Q: What does r2SCAN+U+rVV10 give for NaTl<sub>3</sub>Mn<sub>2</sub>Br<sub>9</sub> (space group P-3m1)?
A: The DOS at E<sub>F</sub> with SOC is 0.13 per eV per atom.

Task: estimate the r2SCAN result for Sr<sub>2</sub>Ir<sub>2</sub>GaSi (space group P4mm).
Answer: DOS at E<sub>F</sub> with SOC 0.47 per eV per atom

Task: estimate the r2SCAN result for TaFe<sub>2</sub>B (space group Cmcm).
Answer: DOS at E<sub>F</sub> with SOC 0.55 per eV per atom and atomization energy per atom with SOC 6.09 eV per atom

Q: What does r2SCAN give for Ta<sub>2</sub>Pd<sub>3</sub>Pt<sub>4</sub> (space group C2/m)?
A: The DOS at E<sub>F</sub> with SOC is 0.53 per eV per atom.

Q: What does r2SCAN give for CaInSn (space group P6<sub>3</sub>/mmc)?
A: The DOS at E<sub>F</sub> with SOC is 0.11 per eV per atom.

Task: estimate the r2SCAN result for HfTiNiIr (space group F-43m).
Answer: DOS at E<sub>F</sub> with SOC 0.91 per eV per atom and atomization energy per atom with SOC 6.08 eV per atom

Q: What does r2SCAN give for AuRhSe4 (space group C2/m)?
A: The DOS at E<sub>F</sub> with SOC is 0.11 per eV per atom.

Q: What does r2SCAN give for Hf<sub>3</sub>Zr<sub>3</sub>FeTe<sub>2</sub> (space group P-62m)?
A: The DOS at E<sub>F</sub> with SOC is 0.58 per eV per atom.

Q: What does r2SCAN give for Sr<sub>2</sub>IrN<sub>2</sub> (space group I4/mmm)?
A: The DOS at E<sub>F</sub> with SOC is 0.45 per eV per atom.

Task: estimate the r2SCAN+rVV10 result for Y<sub>4</sub>Bi<sub>2</sub>PSe (space group P2/m).
Answer: DOS at E<sub>F</sub> with SOC 0.30 per eV per atom

Q: What does r2SCAN give for FeRh<sub>3</sub>Ir<sub>6</sub> (space group P2<sub>1</sub>/m)?
A: The DOS at E<sub>F</sub> with SOC is 0.96 per eV per atom and the atomization energy per atom with SOC is 5.92 eV per atom.

Task: estimate the r2SCAN result for Sc5Ni2Sn (space group I4/mcm).
Answer: DOS at E<sub>F</sub> with SOC 1.04 per eV per atom

Q: What does r2SCAN give for HfPt<sub>12</sub>In<sub>3</sub> (space group P4/mmm)?
A: The DOS at E<sub>F</sub> with SOC is 0.56 per eV per atom.

Q: What does r2SCAN give for La<sub>2</sub>AuSi<sub>2</sub> (space group C2/m)?
A: The DOS at E<sub>F</sub> with SOC is 0.49 per eV per atom.

Q: What does r2SCAN+rVV10 give for La6SbAs3Se2 (space group C2/m)?
A: The DOS at E<sub>F</sub> with SOC is 0.32 per eV per atom.

Task: estimate the r2SCAN result for Sc2WC3 (space group Pbam).
Answer: DOS at E<sub>F</sub> with SOC 0.36 per eV per atom and atomization energy per atom with SOC 6.87 eV per atom

Q: What does r2SCAN+rVV10 give for CsTlAgCl<sub>4</sub> (space group Cmcm)?
A: The DOS at E<sub>F</sub> with SOC is 0.38 per eV per atom.

Q: What does r2SCAN give for V<sub>2</sub>Au<sub>3</sub> (space group P4/nmm)?
A: The DOS at E<sub>F</sub> with SOC is 0.50 per eV per atom.

Q: What does r2SCAN give for Y<sub>2</sub>IrAs (space group Amm2)?
A: The DOS at E<sub>F</sub> with SOC is 0.32 per eV per atom.

Task: estimate the r2SCAN result for La2Rh4PtGe3 (space group P-4m2).
Answer: DOS at E<sub>F</sub> with SOC 0.57 per eV per atom

Task: estimate the r2SCAN result for ordered NbW<sub>1.5</sub>Mo<sub>0.5</sub> (space group Cmmm).
Answer: DOS at E<sub>F</sub> with SOC 0.42 per eV per atom

Task: estimate the r2SCAN result for ZrPd<sub>2</sub>Au<sub>6</sub> (space group C2/m).
Answer: DOS at E<sub>F</sub> with SOC 0.34 per eV per atom

Q: What does r2SCAN give for HfRhIrSn (space group I-4m2)?
A: The DOS at E<sub>F</sub> with SOC is 0.15 per eV per atom.

Q: What does r2SCAN+rVV10 give for HgAs<sub>2</sub> (space group C2/m)?
A: The DOS at E<sub>F</sub> with SOC is 0.11 per eV per atom.